Simulation summary

r2SCAN+D3(BJ) gives a sheet of Ga2TeSe (two layers, turned 180°, Se over Ga) (remark: doubtful) an electron affinity (EA) of 3.7 eV. HSE06@PBE predicts that a two-dimensional crystal of WSTe (parallel bilayer, S-on-W stacking) (remark: doubtful) has an electron affinity (EA) of 2.7 eV. HISS gives a two-dimensional crystal of CrSCl (2L, θ = 180°, Cl atop Cl) (remark: doubtful) an electron affinity (EA) of 5.7 eV. HSE06+D3 gives a two-dimensional crystal of SiP (parallel bilayer, P-on-Si stacking) an electron affinity (EA) of 4.4 eV.